Calculated properties

* amorphous SiO2 with 4.1×10¹⁴ OH/cm², (cyclopentadienyl)tris(dimethylamido)hafnium adsorbed on a full inhibitor layer of HCOOH (bound by HCOOH + OH* → CHO2* + H2O; 4.1 per nm²), less one molecule per cell,, 1.45 nm² periodic slab model: transition-state theory on ωB97M-V//r²SCAN+rVV10 (remark: not checked against measurements; one patch of a glass that a learned potential made; the slab has a lower form; with estimated vibrations) Arrhenius activation energy of molecular desorption (250 °C) 1.04 eV, log10 of the rate constant of molecular desorption in s⁻¹ (150 °C) 6.7, log10 of the rate constant of molecular desorption in s⁻¹ (250 °C) 9.1, log10 of the rate constant of molecular desorption in s⁻¹ (350 °C) 10.7
* NH2/NH-terminated amorphous Si3N4 (4.3 NH2/nm², 4.3 NH/nm²), acetic acid adsorbed, 1.16 nm² periodic slab model: transition-state theory on HSE06-D3(BJ)//r²SCAN+rVV10 (remark: not checked against measurements; one patch of a glass that a learned potential made; the slab has a lower form) Arrhenius activation energy of molecular desorption (250 °C) 0.98 eV, log10 of the rate constant of molecular desorption in s⁻¹ (150 °C) 6.5, log10 of the rate constant of molecular desorption in s⁻¹ (250 °C) 8.8, log10 of the rate constant of molecular desorption in s⁻¹ (350 °C) 10.3, log10 of the rate constant of molecular desorption in s⁻¹ (450 °C) 11.3